{"formula": "amorphous Ta2O5 with 4.7 OH per nm²", "case": "N atom (bonded to 2 C, and to Ta of the surface) of intact adsorbed pyridine, coverage 0.79 per nm²", "xc": "HSE06 ΔSCF on r2SCAN+rVV10 geometries", "remark": "not checked against measurements; one small patch, and a learned potential made the glass; the surface is metastable, as it has a lower form", "core-level N 1s binding-energy shift (relative to N bonded to 2 C in gaseous pyridine) [eV]": -0.14}
{"formula": "sinoite (Si2N2O)", "case": "F–P defect pair (F_O–P_Si), charge +1, spin 1/2, about C1 symmetry", "xc": "DD-PBE0 on HSE06 geometries", "net spin on all the F atoms [electrons]": 0.00, "net spin on all the N atoms [electrons]": 0.38, "net spin on all the O atoms [electrons]": 0.06, "net spin on all the P atoms [electrons]": 0.54, "net spin on all the Si atoms [electrons]": 0.02}
{"formula": "bare TiN(100)", "case": "C atom (in C2H6N; bonded to 3 H and N; one of 2 alike) of the adsorbed product of the step SiH(NMe2)3 → SiH(NMe2)2* + NMe2*, coverage 0.86 per nm²", "xc": "RPBE ΔSCF on r2SCAN+rVV10 geometries", "remark": "not checked against measurements; the program warned about the relaxation's electronic state; the product may have lower forms; the hole is probably overscreened in this small cell", "core-level C 1s binding-energy shift (relative to C bonded to 3 H and N in gaseous SiH(NMe2)3, after adding the adsorbate-free surface's work function) [eV]": -2.46}
{"formula": "antiparallel-stacked bilayer of ZnBr2 in the CdI2 structure on GaSe, AbbA BaC configuration", "case": "sites lettered from the bottom, anions in capitals, strained to a common lattice", "xc": "optB86b-vdW", "remark": "not checked against measurements; sensitive to the choice of valence shells", "interlayer spacing between the facing atomic planes [Å]": 3.265}
{"formula": "N on O's site near the interface of Al2O3 on Al0.25Ga0.75N(0001)", "case": "4.7 Å into the amorphous Al2O3 from interface 1, the Ga face, (0001), of Al0.25Ga0.75N against Al2O3, at a site bonded to 3 Al", "xc": "TASK", "remark": "one site in one model; includes a wider rearrangement of the stack; the same calculation in HSE06 missed its lab check", "effective correlation energy U (charge +2) [eV]": 1.67, "effective correlation energy U (charge +1) [eV]": -1.01, "effective correlation energy U (charge 0) [eV]": 0.93}
{"formula": "non-crystalline Ga-Zn oxide of metal composition Ga:Zn = 1:5", "case": "Zn atom (bonded to 4 O; 3.73 Å from the defect) at interstitial H (charge +1; as a hydroxyl; nearest metals Zn at 2.3 Å, Zn at 2.3 Å, Zn at 2.5 Å, Zn at 2.6 Å and Zn at 2.6 Å)", "xc": "LAK on r2SCAN geometries", "remark": "such values missed their lab check; a learned potential made the glass; the sign means little, as η is near 1", "quadrupole coupling C_Q of ⁶⁷Zn [MHz]": 30.4}
{"formula": "restructured clean β-Si3N4(0001) after a surface chlorine uptake of 12.0 atoms nm⁻²", "case": "reaction HCl(g) → Cl(surface) + 1/2 H2(g), 1.50 nm² cell", "xc": "HSE06//r2SCAN+rVV10", "remark": "not checked against measurements; a rebuilt layer, which a real surface needn't reach; its edge-sharing tetrahedra may be unusually reactive", "mean reaction energy (from zero up to this coverage) [eV]": -0.41}
{"formula": "hydroxylated monoclinic HfO2(-111), with 2.3 terminal OH, 2.3 bridging OH and 2.3 H2O per nm²", "case": "surface O atom (bonded to H and Hf, and to Al of the adsorbate; level with the adsorbate-free surface's top heavy atom) beside the adsorbed product of the step O-H* + AlMe2(OiPr) → O-AlMe(OiPr)* + CH4, coverage 0.76 per nm²", "xc": "r2SCAN on r2SCAN+rVV10 geometries", "remark": "the product may have lower forms", "Bader charge of O (ground state) [e]": -1.45, "Bader charge of O (with the core hole, counting its charge) [e]": -0.90}